Relaxed structures from a DFT study of an Al vacancy near the interface of pseudomorphic Al0.25Ga0.75N on GaN(0001)

They can include metastable forms and reference structures, such as a clean host or a free molecule. Learned potentials proposed many of the starting structures, and made any amorphous part.

A periodic cell (Al19Ga140N160, charge -3), relaxed in HSE06:
319
Lattice="12.7344 0 0 0 11.0283 0 0 0 25.7721" pbc="T T T"
N 6.366 7.352 0.578
N -0.001 1.842 0.721
N 3.178 1.838 0.678
N 6.366 1.836 0.718
N 9.554 1.838 0.678
N 1.587 4.594 0.719
N 4.774 4.58 0.728
N 7.958 4.58 0.728
N 11.145 4.594 0.719
N -0.001 7.352 0.679
N 3.171 7.36 0.73
N 9.561 7.36 0.73
N 1.589 10.11 0.722
N 4.761 10.115 0.729
N 7.971 10.115 0.729
N 11.143 10.109 0.722
Ga 1.595 0.921 1.33
Ga 4.77 0.921 1.33
Ga 7.962 0.921 1.33
Ga 11.137 0.921 1.331
Ga 3.182 3.672 1.331
Ga 6.366 3.672 1.341
Ga 9.55 3.672 1.331
Ga 12.733 3.678 1.342
Ga 1.587 6.436 1.333
Ga 4.804 6.449 1.27
Ga 7.927 6.449 1.27
Ga 11.145 6.436 1.333
Ga -0.001 9.184 1.331
Ga 3.181 9.191 1.344
Ga 6.366 9.156 1.27
Ga 9.551 9.191 1.344
N 1.591 0.92 3.297
N 4.772 0.922 3.297
N 7.96 0.922 3.297
N 11.14 0.92 3.297
N 3.179 3.673 3.298
N 6.366 3.674 3.304
N 9.553 3.673 3.298
N 12.733 3.675 3.304
N 1.586 6.432 3.299
N 4.778 6.435 3.269
N 7.954 6.435 3.269
N 11.145 6.432 3.299
N 3.179 9.191 3.306
N 6.366 9.185 3.269
N 9.552 9.191 3.306
N 12.733 9.188 3.298
Ga -0.001 1.837 3.925
Ga 3.183 1.838 3.928
Ga 6.366 1.838 3.924
Ga 9.549 1.838 3.928
Ga 1.591 4.595 3.925
Ga 4.774 4.603 3.909
Ga 7.958 4.603 3.909
Ga 11.141 4.595 3.925
Ga 3.19 7.347 3.91
Ga 9.542 7.347 3.91
Ga -0.001 7.352 3.929
Ga 6.366 7.352 3.903
Ga 1.59 10.109 3.926
Ga 4.782 10.105 3.909
Ga 7.95 10.105 3.909
Ga 11.141 10.109 3.926
N -0.001 1.838 5.886
N 3.182 1.838 5.887
N 6.366 1.837 5.884
N 9.55 1.838 5.887
N 1.59 4.594 5.886
N 4.773 4.596 5.876
N 7.959 4.596 5.876
N 11.142 4.594 5.886
N -0.001 7.352 5.888
N 3.183 7.35 5.877
N 6.366 7.352 5.873
N 9.549 7.35 5.877
N 1.59 10.11 5.886
N 4.776 10.108 5.876
N 7.956 10.108 5.876
N 11.142 10.11 5.886
Ga 1.59 0.919 6.521
Ga 4.775 0.916 6.515
Ga 7.957 0.916 6.515
Ga 11.141 0.919 6.521
Ga 3.185 3.677 6.516
Ga 6.366 3.678 6.512
Ga 9.547 3.677 6.516
Ga 12.733 3.676 6.521
Ga 1.593 6.433 6.517
Ga 4.776 6.433 6.511
Ga 7.956 6.433 6.511
Ga 11.139 6.433 6.517
Ga -0.001 9.19 6.521
Ga 3.185 9.188 6.512
Ga 6.366 9.188 6.51
Ga 9.547 9.188 6.513
N 1.59 0.919 8.474
N 4.774 0.918 8.47
N 7.958 0.918 8.47
N 11.142 0.919 8.474
N 3.183 3.676 8.471
N 6.366 3.676 8.47
N 9.549 3.676 8.471
N 12.733 3.675 8.477
N 1.591 6.433 8.471
N 4.774 6.433 8.466
N 7.957 6.433 8.466
N 11.141 6.433 8.471
N 3.182 9.19 8.471
N 6.366 9.19 8.466
N 9.549 9.19 8.471
N 12.733 9.19 8.474
Ga -0.001 1.837 9.12
Ga 3.183 1.838 9.114
Ga 6.366 1.836 9.112
Ga 9.549 1.838 9.114
Ga 1.593 4.596 9.117
Ga 4.774 4.596 9.114
Ga 7.958 4.596 9.114
Ga 11.139 4.596 9.117
Ga -0.001 7.351 9.114
Ga 3.184 7.35 9.114
Ga 6.366 7.352 9.11
Ga 9.548 7.35 9.114
Ga 1.59 10.109 9.116
Ga 4.776 10.109 9.113
Ga 7.955 10.109 9.113
Ga 11.142 10.109 9.116
N -0.001 1.836 11.07
N 3.182 1.838 11.059
N 6.366 1.834 11.06
N 9.55 1.838 11.059
N 1.593 4.596 11.066
N 4.772 4.596 11.062
N 7.96 4.596 11.062
N 11.139 4.596 11.066
N 3.183 7.348 11.062
N 9.549 7.348 11.062
N -0.001 7.352 11.06
N 6.366 7.352 11.053
N 1.587 10.111 11.065
N 4.777 10.11 11.061
N 7.955 10.11 11.061
N 11.145 10.111 11.065
Ga 1.594 0.92 11.72
Ga 4.773 0.919 11.718
Ga 7.958 0.919 11.718
Ga 11.138 0.92 11.72
Ga 3.183 3.674 11.719
Ga 6.366 3.674 11.704
Ga 9.549 3.674 11.719
Ga 12.733 3.678 11.711
Ga 1.59 6.434 11.719
Ga 4.778 6.434 11.719
Ga 7.954 6.434 11.719
Ga 11.142 6.434 11.719
Ga -0.001 9.188 11.719
Ga 3.183 9.19 11.703
Ga 6.366 9.185 11.719
Ga 9.549 9.19 11.704
N 6.366 3.672 13.634
N 12.733 3.677 13.648
N 3.18 9.191 13.633
N 9.551 9.191 13.633
N 1.62 0.937 13.669
N 4.744 0.937 13.662
N 7.988 0.937 13.662
N 11.112 0.937 13.669
N 3.18 3.641 13.664
N 9.551 3.641 13.664
N 1.559 6.45 13.664
N 7.926 6.45 13.661
N 11.172 6.45 13.664
N 4.806 6.45 13.661
N 6.366 9.153 13.66
N 12.733 9.155 13.667
Ga -0.001 1.841 14.305
Al 3.185 1.839 14.29
Ga 6.366 1.839 14.308
Al 9.547 1.839 14.29
Ga 1.592 4.596 14.309
Ga 4.78 4.594 14.307
Ga 7.952 4.594 14.307
Ga 11.14 4.596 14.309
Al -0.001 7.35 14.289
Ga 3.187 7.355 14.306
Al 6.366 7.351 14.305
Ga 9.545 7.355 14.306
Ga 1.596 10.105 14.304
Ga 4.773 10.105 14.306
Ga 7.959 10.105 14.306
Ga 11.136 10.105 14.304
N 3.18 1.838 16.17
N 9.552 1.838 16.17
N 6.366 1.86 16.247
N 1.562 4.581 16.25
N 4.81 4.563 16.23
N 7.922 4.562 16.23
N 11.17 4.581 16.25
N -0.001 7.353 16.169
N 3.176 7.397 16.229
N 6.366 7.351 16.172
N 9.556 7.397 16.229
N 1.616 10.095 16.246
N 4.73 10.091 16.229
N 8.002 10.091 16.229
N 11.116 10.095 16.246
N -0.001 1.878 16.25
Ga 1.603 0.926 16.865
Ga 4.767 0.908 16.877
Ga 7.965 0.908 16.877
Ga 11.13 0.925 16.865
Ga 3.195 3.673 16.878
Al 6.366 3.672 16.86
Ga 9.537 3.673 16.878
Al 12.733 3.685 16.863
Ga 1.596 6.448 16.877
Ga 4.796 6.442 16.928
Ga 7.936 6.442 16.928
Ga 11.136 6.448 16.877
Ga -0.001 9.178 16.864
Al 3.187 9.187 16.857
Ga 6.366 9.166 16.927
Al 9.544 9.187 16.858
N 6.366 3.661 18.743
N 12.733 3.677 18.749
N 3.171 9.196 18.742
N 9.561 9.197 18.742
N 1.61 0.928 18.817
N 11.122 0.928 18.817
N 4.712 0.971 18.818
N 8.02 0.971 18.818
N 3.149 3.606 18.817
N 9.583 3.605 18.817
N 4.614 6.335 18.765
N 8.117 6.335 18.765
N 1.523 6.462 18.817
N 11.209 6.462 18.817
N 12.733 9.157 18.816
N 6.365 9.378 18.765
Al 3.168 1.837 19.419
Ga 6.366 1.838 19.404
Al 9.564 1.837 19.419
Ga 12.733 1.85 19.415
Ga 1.593 4.607 19.406
Ga 4.78 4.61 19.402
Ga 7.952 4.609 19.401
Ga 11.139 4.607 19.406
Ga 3.21 7.346 19.404
Ga 9.522 7.346 19.404
Al 12.733 7.356 19.42
Ga 1.604 10.096 19.417
Ga 4.79 10.096 19.404
Ga 7.942 10.096 19.404
Ga 11.128 10.096 19.417
N 3.17 1.835 21.316
N 9.562 1.835 21.316
N -0.001 7.358 21.316
N -0.001 1.876 21.382
N 6.366 1.871 21.38
N 1.556 4.58 21.379
N 4.8 4.555 21.378
N 7.932 4.554 21.378
N 11.176 4.58 21.379
N 3.165 7.395 21.379
N 9.567 7.395 21.379
N 1.619 10.09 21.385
N 4.726 10.104 21.379
N 8.005 10.104 21.379
N 11.112 10.09 21.385
N 6.366 7.352 21.947
Ga 1.597 0.92 21.975
Ga 4.764 0.923 21.967
Ga 7.968 0.923 21.967
Ga 11.135 0.919 21.975
Ga 3.182 3.667 21.968
Al 6.366 3.678 21.968
Ga 9.549 3.667 21.968
Al 12.733 3.681 21.97
Ga 1.585 6.443 21.969
Ga 4.759 6.421 21.953
Ga 7.973 6.421 21.953
Ga 11.147 6.443 21.969
Al 3.19 9.186 21.973
Ga 6.366 9.209 21.953
Al 9.542 9.186 21.974
Ga 12.733 9.181 21.975
N 1.619 0.934 23.943
N 11.113 0.934 23.943
N 4.729 0.956 23.94
N 8.002 0.956 23.94
N 3.166 3.624 23.94
N 9.566 3.624 23.94
N 6.366 3.676 23.878
N 12.733 3.673 23.875
N 1.541 6.452 23.941
N 11.191 6.452 23.941
N 12.733 9.15 23.944
N 3.18 9.191 23.882
N 9.552 9.191 23.882
N 4.721 6.402 23.968
N 8.011 6.401 23.968
N 6.366 9.252 23.968
Al 6.366 7.352 24.197
Ga -0.001 1.843 24.527
Al 3.176 1.839 24.538
Ga 6.366 1.845 24.519
Al 9.556 1.839 24.538
Ga 1.586 4.596 24.522
Ga 4.766 4.582 24.532
Ga 7.966 4.581 24.532
Ga 11.146 4.596 24.522
Al -0.001 7.35 24.54
Ga 3.171 7.351 24.535
Ga 9.561 7.351 24.535
Ga 1.596 10.102 24.528
Ga 4.768 10.123 24.534
Ga 7.964 10.123 24.534
Ga 11.135 10.102 24.528

A periodic cell (Al39Ga280N320, charge +4, net moment 1 μB), relaxed in HSE06:
639
Lattice="12.7344 11.0283 0 -12.7344 11.0283 0 0 0 25.7721" pbc="T T T"
N 6.36 7.352 0.634
N -0.008 1.837 0.713
N -4.784 4.592 0.71
N -1.596 4.592 0.713
N 1.583 4.591 0.719
N 4.769 4.597 0.708
N -6.374 7.351 0.665
N -3.19 7.354 0.711
N -0.006 7.352 0.673
N 3.18 7.352 0.71
N -11.15 10.105 0.711
N -7.968 10.107 0.711
N -4.78 10.108 0.711
N -1.601 10.109 0.713
N 1.586 10.108 0.718
N 4.768 10.107 0.719
N 7.951 10.106 0.715
N 11.131 10.104 0.712
N -9.557 12.864 0.672
N -6.374 12.868 0.716
N -3.192 12.868 0.67
N -0.008 12.869 0.713
N 3.177 12.865 0.669
N 6.361 12.866 0.713
N 9.543 12.863 0.668
N -4.787 15.632 0.693
N -1.599 15.623 0.713
N 1.581 15.622 0.711
N 4.77 15.621 0.709
N -3.203 18.377 0.691
N -0.013 18.379 0.666
N 3.174 18.381 0.709
Ga -3.191 3.672 1.344
Ga 3.174 3.666 1.349
Ga -4.787 6.436 1.341
Ga -1.596 6.435 1.345
Ga 1.577 6.434 1.349
Ga 4.774 6.436 1.345
Ga -6.374 9.182 1.342
Ga -0.01 9.184 1.349
Ga 6.359 9.18 1.348
Ga -11.146 11.946 1.347
Ga -7.971 11.945 1.348
Ga -4.777 11.946 1.348
Ga -1.604 11.949 1.347
Ga 11.131 11.949 1.347
Ga 1.589 11.952 1.348
Ga -3.193 14.699 1.343
Ga 3.178 14.701 1.344
Ga -4.793 17.465 1.345
Ga -1.597 17.464 1.342
Ga 1.58 17.463 1.343
Ga 4.774 17.464 1.34
Ga -0.005 20.211 1.347
Ga -0.01 3.673 1.361
Ga -9.557 9.187 1.355
Ga -3.191 9.188 1.356
Ga 3.171 9.188 1.365
Ga 9.546 9.185 1.359
Ga 4.763 11.957 1.352
Ga 7.957 11.956 1.351
Ga -6.374 14.703 1.355
Ga -0.005 14.703 1.36
Ga 6.361 14.708 1.356
N -3.188 3.673 3.294
N -0.004 3.675 3.305
N 3.181 3.675 3.297
N -4.781 6.434 3.292
N -1.594 6.434 3.295
N 1.588 6.435 3.297
N 4.776 6.436 3.292
N -9.556 9.19 3.301
N -6.372 9.188 3.293
N -3.188 9.191 3.302
N -0.005 9.189 3.297
N 3.18 9.189 3.305
N 6.362 9.184 3.293
N 9.544 9.187 3.3
N -11.145 11.948 3.296
N -7.965 11.949 3.297
N -4.778 11.949 3.297
N -1.599 11.95 3.296
N 1.589 11.949 3.297
N 4.769 11.947 3.298
N 7.956 11.946 3.297
N 11.136 11.946 3.296
N -6.371 14.707 3.299
N -3.192 14.705 3.292
N -0.007 14.705 3.304
N 3.178 14.702 3.293
N 6.363 14.703 3.301
N -4.785 17.464 3.29
N -1.6 17.464 3.291
N 1.583 17.463 3.293
N 4.772 17.462 3.291
N -0.006 20.216 3.295
Ga -0.004 1.836 3.937
Ga -4.779 4.597 3.934
Ga -1.597 4.596 3.936
Ga 1.588 4.595 3.938
Ga 4.771 4.596 3.938
Ga -6.371 7.352 3.936
Ga -3.188 7.351 3.934
Ga -0.005 7.352 3.94
Ga 3.179 7.35 3.94
Ga 6.362 7.351 3.946
Ga -11.147 10.109 3.936
Ga -7.962 10.108 3.935
Ga -4.781 10.108 3.935
Ga -1.597 10.11 3.937
Ga 1.585 10.11 3.938
Ga 4.771 10.11 3.939
Ga 7.954 10.109 3.938
Ga 11.139 10.109 3.937
Ga -9.555 12.865 3.94
Ga -6.371 12.865 3.936
Ga -3.189 12.867 3.94
Ga -0.005 12.865 3.937
Ga 3.178 12.868 3.941
Ga 6.363 12.867 3.938
Ga 9.547 12.867 3.94
Ga -4.78 15.624 3.939
Ga -1.599 15.624 3.936
Ga 1.588 15.624 3.935
Ga 4.77 15.625 3.933
Ga -3.19 18.378 3.94
Ga -0.006 18.38 3.938
Ga 3.179 18.379 3.933
N -0.002 1.838 5.89
N -4.777 4.596 5.887
N -1.593 4.596 5.889
N 1.591 4.596 5.89
N 4.775 4.597 5.893
N -6.369 7.353 5.887
N -3.185 7.352 5.888
N 0 7.353 5.892
N 3.184 7.351 5.893
N 6.366 7.352 5.897
N -11.145 10.11 5.888
N -7.96 10.111 5.888
N -4.777 10.11 5.888
N -1.593 10.11 5.89
N 1.59 10.109 5.891
N 4.775 10.108 5.891
N 7.956 10.108 5.892
N 11.139 10.109 5.89
N -9.552 12.868 5.892
N -6.369 12.869 5.89
N -3.186 12.869 5.892
N -0.002 12.866 5.89
N 3.182 12.866 5.891
N 6.365 12.866 5.889
N 9.549 12.867 5.89
N -4.778 15.626 5.893
N -1.596 15.625 5.89
N 1.59 15.624 5.888
N 4.773 15.624 5.886
N -3.188 18.379 5.893
N -0.004 18.38 5.89
N 3.181 18.38 5.886
Ga -3.185 3.679 6.523
Ga -0.002 3.677 6.525
Ga 3.181 3.677 6.526
Ga -4.776 6.434 6.522
Ga -1.594 6.434 6.524
Ga 1.59 6.433 6.527
Ga 4.773 6.433 6.531
Ga -9.552 9.19 6.522
Ga -6.369 9.19 6.522
Ga -3.185 9.19 6.524
Ga -0.002 9.191 6.526
Ga 3.181 9.191 6.527
Ga 6.365 9.191 6.53
Ga 9.549 9.19 6.527
Ga -11.144 11.948 6.524
Ga -7.96 11.947 6.524
Ga -4.778 11.946 6.524
Ga -1.593 11.947 6.524
Ga 1.59 11.947 6.525
Ga 4.774 11.948 6.525
Ga 7.957 11.949 6.524
Ga 11.142 11.949 6.523
Ga -6.369 14.704 6.529
Ga -3.186 14.705 6.528
Ga -0.001 14.704 6.523
Ga 3.183 14.706 6.523
Ga 6.366 14.707 6.522
Ga -4.777 17.461 6.532
Ga -1.594 17.462 6.527
Ga 1.591 17.462 6.521
Ga 4.774 17.462 6.521
Ga -0.001 20.219 6.522
N -3.182 3.679 8.479
N 0.003 3.679 8.484
N 3.185 3.678 8.484
N -4.773 6.434 8.477
N -1.589 6.435 8.48
N 1.594 6.434 8.484
N 4.778 6.435 8.491
N -9.55 9.191 8.48
N -6.366 9.191 8.478
N -3.182 9.191 8.482
N 0.002 9.191 8.482
N 3.184 9.191 8.486
N 6.367 9.19 8.49
N 9.552 9.19 8.489
N -11.141 11.949 8.481
N -7.958 11.949 8.481
N -4.775 11.947 8.481
N -1.591 11.947 8.481
N 1.592 11.947 8.481
N 4.776 11.948 8.481
N 7.96 11.949 8.48
N 11.145 11.95 8.479
N -6.365 14.706 8.492
N -3.185 14.706 8.488
N 0.001 14.704 8.482
N 3.184 14.706 8.478
N 6.368 14.706 8.48
N -4.775 17.462 8.495
N -1.593 17.463 8.486
N 1.593 17.462 8.478
N 4.776 17.462 8.476
N 0.002 20.22 8.479
Ga 0.003 1.84 9.111
Ga -4.773 4.598 9.11
Ga -1.591 4.598 9.112
Ga 1.594 4.598 9.116
Ga 4.773 4.595 9.115
Ga -6.365 7.352 9.107
Ga -3.182 7.351 9.111
Ga 0.001 7.353 9.113
Ga 3.182 7.353 9.115
Ga 6.368 7.354 9.119
Ga -11.14 10.112 9.109
Ga -7.956 10.109 9.11
Ga -4.775 10.108 9.11
Ga -1.59 10.108 9.112
Ga 1.591 10.111 9.114
Ga 4.774 10.113 9.114
Ga 7.959 10.116 9.11
Ga 11.149 10.115 9.108
Ga -9.55 12.867 9.111
Ga -6.366 12.862 9.112
Ga -3.182 12.862 9.108
Ga 0.001 12.864 9.111
Ga 3.183 12.869 9.108
Ga 6.368 12.869 9.109
Ga 9.553 12.871 9.107
Ga -4.774 15.624 9.12
Ga -1.589 15.623 9.109
Ga 1.595 15.625 9.109
Ga 4.776 15.626 9.109
Ga -3.182 18.38 9.117
Ga 0.005 18.383 9.105
Ga 3.187 18.38 9.108
N 0.006 1.84 11.072
N -4.769 4.599 11.069
N -1.589 4.6 11.072
N 1.6 4.601 11.08
N 4.775 4.598 11.081
N -3.178 7.35 11.071
N -6.363 7.353 11.064
N 0.007 7.352 11.072
N 3.187 7.351 11.079
N 6.372 7.354 11.095
N -11.14 10.114 11.071
N -7.953 10.111 11.071
N -4.774 10.11 11.072
N -1.585 10.109 11.073
N 1.594 10.11 11.077
N 4.776 10.114 11.078
N 7.96 10.118 11.075
N 11.153 10.117 11.07
N -9.546 12.87 11.072
N -6.364 12.862 11.077
N -3.18 12.863 11.069
N 0.004 12.862 11.073
N 3.185 12.869 11.066
N 6.369 12.868 11.07
N 9.556 12.872 11.065
N -4.771 15.627 11.099
N -1.588 15.623 11.074
N 1.597 15.626 11.07
N 4.776 15.627 11.069
N -3.181 18.378 11.094
N 0.007 18.384 11.066
N 3.188 18.379 11.069
Ga -3.18 3.681 11.7
Ga 0.003 3.681 11.691
Ga 3.183 3.674 11.709
Ga -4.773 6.437 11.7
Ga -1.586 6.437 11.704
Ga 1.593 6.437 11.711
Ga 4.77 6.432 11.701
Ga -9.546 9.19 11.687
Ga -6.363 9.186 11.7
Ga -3.18 9.188 11.69
Ga 0.004 9.187 11.706
Ga 3.183 9.19 11.697
Ga 6.368 9.204 11.694
Ga 9.56 9.206 11.675
Ga -7.96 11.944 11.701
Ga -4.77 11.943 11.701
Ga -1.587 11.943 11.701
Ga 1.598 11.948 11.702
Ga -11.137 11.95 11.701
Ga 4.775 11.958 11.698
Ga 7.965 11.963 11.695
Ga 11.146 11.958 11.697
Ga -6.375 14.696 11.688
Ga -3.17 14.692 11.691
Ga 0.011 14.701 11.687
Ga 3.189 14.705 11.699
Ga 6.371 14.711 11.688
Ga -4.773 17.464 11.706
Ga -1.572 17.459 11.688
Ga 1.6 17.463 11.697
Ga 4.783 17.464 11.699
Ga 0.008 20.221 11.697
N 0.008 3.683 13.646
N -9.546 9.19 13.641
N -3.177 9.19 13.644
N 9.564 9.21 13.638
N 0.008 14.701 13.644
N 6.372 14.71 13.642
N 3.193 3.646 13.685
N -3.177 3.65 13.666
N 4.804 6.449 13.681
N -4.798 6.454 13.666
N -1.551 6.455 13.672
N 1.576 6.455 13.687
N -6.362 9.155 13.666
N 0.009 9.154 13.674
N 3.189 9.184 13.659
N 6.371 9.176 13.672
N -11.107 11.968 13.669
N -7.987 11.961 13.671
N -4.741 11.962 13.671
N -1.613 11.959 13.67
N 1.629 11.962 13.671
N 4.749 11.975 13.666
N 7.996 11.979 13.664
N 11.12 11.975 13.667
N -6.377 14.696 13.657
N -3.168 14.659 13.671
N 3.188 14.673 13.666
N -4.797 17.481 13.748
N -1.54 17.475 13.666
N 1.572 17.479 13.666
N 4.813 17.48 13.665
N 0.007 20.187 13.667
Al 6.334 7.385 14.216
Ga -4.77 15.566 14.219
Ga -3.124 18.415 14.21
Ga 0.009 1.849 14.272
Ga -4.771 4.601 14.274
Ga -1.585 4.601 14.276
Ga 1.592 4.598 14.282
Ga 4.774 4.598 14.288
Al -6.36 7.351 14.261
Ga -3.177 7.353 14.276
Al 0.007 7.353 14.271
Ga 3.188 7.354 14.3
Ga -11.129 10.112 14.271
Ga -7.955 10.101 14.273
Ga -4.769 10.099 14.274
Ga -1.587 10.101 14.275
Ga 1.595 10.109 14.281
Ga 4.764 10.13 14.266
Ga 7.972 10.134 14.254
Ga 11.163 10.129 14.267
Ga -6.367 12.846 14.274
Al -3.174 12.846 14.26
Al -9.546 12.864 14.263
Ga 0.008 12.863 14.274
Al 3.185 12.874 14.261
Ga 6.371 12.881 14.271
Al 9.559 12.881 14.257
Ga -1.572 15.615 14.265
Ga 1.6 15.623 14.271
Ga 4.782 15.627 14.273
Al 0.025 18.386 14.255
Ga 3.196 18.382 14.271
N 0.01 1.881 16.237
N -4.801 4.582 16.236
N -1.552 4.582 16.239
N 1.572 4.583 16.249
N -6.36 7.352 16.161
N -3.173 7.386 16.238
N 0.022 7.35 16.174
N 6.367 7.383 16.171
N -11.105 10.094 16.237
N -7.985 10.087 16.236
N -4.739 10.087 16.239
N -1.613 10.085 16.239
N 1.634 10.086 16.249
N 4.742 10.104 16.233
N 8.009 10.109 16.222
N 11.124 10.101 16.237
N -9.543 12.87 16.167
N -6.363 12.896 16.243
N -3.179 12.86 16.166
N 0.005 12.899 16.239
N 3.183 12.872 16.162
N 6.371 12.907 16.238
N 9.561 12.878 16.159
N -1.558 15.605 16.241
N 1.562 15.607 16.236
N 4.808 15.608 16.236
N -3.154 18.43 16.243
N 0.01 18.384 16.161
N 3.191 18.415 16.234
N 4.82 4.598 16.283
N 3.232 7.374 16.299
N -4.8 15.592 16.255
Ga -4.758 17.467 16.352
Ga -3.178 3.685 16.832
Al 0.003 3.682 16.834
Ga 3.176 3.663 16.831
Ga -4.775 6.44 16.835
Ga -1.577 6.439 16.837
Ga 1.596 6.435 16.849
Al -9.545 9.186 16.828
Ga -6.363 9.175 16.834
Al -3.177 9.184 16.832
Ga 0.007 9.179 16.839
Al 3.192 9.195 16.842
Ga 6.378 9.23 16.772
Al 9.564 9.222 16.803
Ga -7.969 11.936 16.827
Ga -4.763 11.934 16.83
Ga -1.584 11.936 16.829
Ga -11.135 11.951 16.831
Ga 1.606 11.951 16.833
Ga 4.768 11.973 16.827
Ga 7.976 11.981 16.823
Ga 11.145 11.971 16.822
Al -6.375 14.682 16.823
Ga -3.156 14.675 16.813
Al 0.015 14.697 16.829
Ga 3.19 14.704 16.832
Al 6.372 14.716 16.83
Ga -1.55 17.456 16.808
Ga 1.605 17.463 16.825
Ga 4.792 17.467 16.833
Ga 0.014 20.218 16.825
Ga 4.833 6.443 16.869
N 0.006 3.684 18.732
N -9.556 9.181 18.725
N -3.177 9.186 18.729
N 3.193 9.186 18.749
N 9.554 9.22 18.714
N 6.371 9.478 18.703
N -6.389 14.663 18.729
N -0.004 14.704 18.729
N 6.369 14.715 18.727
N 3.172 3.628 18.8
N -3.178 3.657 18.794
N -4.802 6.456 18.796
N -1.546 6.455 18.797
N 1.596 6.451 18.817
N -6.367 9.15 18.796
N 0.011 9.146 18.802
N -8.01 11.945 18.793
N -1.605 11.948 18.791
N -11.12 11.959 18.794
N -4.738 11.956 18.798
N 1.628 11.966 18.798
N 4.734 12 18.797
N 8.007 12.003 18.793
N 11.115 11.99 18.789
N -3.166 14.645 18.788
N 3.181 14.677 18.794
N -1.539 17.467 18.784
N 1.575 17.473 18.788
N 4.813 17.481 18.794
N -0.005 20.177 18.795
N 4.935 6.466 18.977
Ga 0.009 1.861 19.404
Ga -4.78 4.603 19.401
Ga -1.584 4.602 19.404
Ga 1.573 4.59 19.419
Al -6.362 7.348 19.401
Ga -3.179 7.355 19.403
Al 0.001 7.351 19.407
Ga -11.126 10.102 19.402
Ga -7.971 10.076 19.404
Ga -4.764 10.077 19.405
Ga -1.593 10.085 19.405
Ga 1.581 10.117 19.411
Ga 4.709 10.169 19.412
Ga 8.014 10.179 19.412
Ga 11.192 10.174 19.402
Al -9.569 12.836 19.405
Ga -6.391 12.767 19.411
Al -3.153 12.795 19.402
Ga 0.006 12.867 19.404
Al 3.169 12.89 19.398
Ga 6.366 12.9 19.396
Al 9.565 12.903 19.397
Ga -1.564 15.601 19.42
Ga 1.591 15.619 19.402
Ga 4.783 15.627 19.401
Al 0.066 18.384 19.398
Ga 3.199 18.382 19.402
Ga 4.751 4.448 19.466
Ga 3.141 7.404 19.476
Ga -4.791 15.207 19.514
Ga -2.839 18.597 19.498
N 6.144 6.739 19.594
N 6.194 6.914 20.843
N -6.373 7.349 21.29
N -0.016 7.352 21.294
N -9.566 12.84 21.291
N -3.188 12.856 21.285
N 3.163 12.878 21.289
N 9.558 12.875 21.287
N -3.209 18.422 21.332
N -0.02 18.376 21.282
N -0.006 1.869 21.361
N 4.771 4.508 21.383
N -4.812 4.576 21.359
N -1.562 4.579 21.362
N 1.548 4.569 21.372
N -3.191 7.387 21.36
N 3.128 7.399 21.4
N -11.123 10.078 21.358
N -7.999 10.079 21.359
N -4.747 10.083 21.36
N -1.629 10.086 21.361
N 1.617 10.095 21.367
N 4.715 10.098 21.362
N 7.992 10.099 21.356
N 11.094 10.085 21.352
N -6.374 12.884 21.358
N -0.01 12.903 21.36
N 6.36 12.905 21.36
N -4.815 15.556 21.357
N -1.57 15.599 21.363
N 1.547 15.608 21.358
N 4.799 15.605 21.359
N 3.174 18.413 21.358
Ga -4.755 17.409 21.893
Ga 3.125 3.611 22
Ga -3.186 3.686 21.975
Al -0.019 3.669 21.98
Ga 4.614 6.347 21.981
Ga -4.79 6.439 21.971
Ga -1.602 6.438 21.976
Ga 1.522 6.423 21.999
Al -9.558 9.181 21.974
Ga -6.373 9.171 21.974
Al -3.189 9.182 21.974
Ga -0.013 9.179 21.979
Al 3.147 9.199 22.008
Al 9.548 9.217 22.002
Ga -11.152 11.932 21.978
Ga -7.984 11.925 21.982
Ga -4.77 11.927 21.981
Ga -1.596 11.935 21.978
Ga 1.585 11.956 21.98
Ga 4.735 12.02 21.984
Ga 7.981 12.025 21.984
Ga 11.134 11.96 21.98
Ga -3.146 14.65 22.007
Al -6.405 14.652 22.014
Al 0.007 14.695 21.978
Ga 3.175 14.713 21.974
Al 6.361 14.721 21.972
Ga -1.553 17.436 21.999
Ga 1.587 17.463 21.975
Ga 4.78 17.467 21.972
Ga -0.002 20.207 21.976
Ga 6.35 9.519 22.069
N -4.847 17.49 23.822
N -3.191 3.635 23.924
N 3.169 3.628 23.937
N -0.01 3.671 23.866
N 1.545 6.447 23.939
N -4.817 6.451 23.923
N -1.565 6.451 23.927
N 4.8 6.451 23.886
N -6.375 9.149 23.924
N -0.008 9.149 23.928
N -9.561 9.187 23.861
N -3.19 9.189 23.863
N 3.172 9.193 23.88
N 6.355 9.157 23.909
N 9.539 9.188 23.864
N -11.118 11.961 23.926
N -8.002 11.963 23.927
N -4.748 11.965 23.925
N -1.635 11.968 23.925
N 1.617 11.969 23.927
N 4.732 11.968 23.925
N 7.985 11.965 23.923
N 11.098 11.961 23.925
N -6.379 14.696 23.873
N -3.195 14.665 23.931
N -0.012 14.706 23.862
N 3.174 14.666 23.923
N 6.359 14.703 23.86
N -1.578 17.48 23.923
N 1.542 17.481 23.922
N 4.8 17.48 23.922
N -0.013 20.175 23.921
Ga -0.006 1.841 24.543
Ga -4.787 4.595 24.537
Ga -1.597 4.593 24.541
Ga 4.763 4.577 24.547
Al -6.374 7.35 24.543
Al 6.348 7.346 24.521
Ga -3.193 7.355 24.538
Ga 3.159 7.36 24.547
Ga -11.142 10.101 24.54
Ga -7.971 10.097 24.539
Ga -4.778 10.097 24.539
Ga -1.608 10.103 24.541
Ga 1.573 10.113 24.55
Ga 11.142 10.109 24.546
Ga -6.376 12.851 24.55
Ga -0.01 12.871 24.542
Ga 6.358 12.883 24.547
Ga -4.796 15.615 24.529
Ga 1.58 15.622 24.54
Ga 4.773 15.624 24.537
Ga -3.201 18.384 24.526
Ga 3.177 18.383 24.536
Ga 1.568 4.585 24.552
Al -0.017 7.352 24.555
Ga 4.728 10.124 24.568
Ga 7.98 10.122 24.565
Al -9.561 12.853 24.556
Al -3.193 12.855 24.555
Al 3.168 12.875 24.552
Al 9.55 12.873 24.552
Ga -1.589 15.614 24.551
Al -0.006 18.382 24.55
